Simulation summary

When an O atom (neighbours Ga at 1.86 Å (which has 4 O), In at 2.04 Å (5 O), In at 2.12 Å (4 O); 2.6 Å from the defect) at an O vacancy holding one H (charge 0; as H on metal; the missing O was bonded to 2 In and 1 Ga; nearest metals Ga at 1.7 Å, In at 2.7 Å, Zn at 3.3 Å, Ga at 3.3 Å and In at 3.4 Å) in low-density amorphous structure of InGaZnO4 at 4.75 grams per cubic centimetre is calculated with LAK on r2SCAN geometries (remark: a learned potential made the glass), the s-orbital spin population in the atom's PAW sphere is 0.006 electrons and the spin-up minus spin-down p occupancy of the atom's PAW sphere is 0.053 electrons.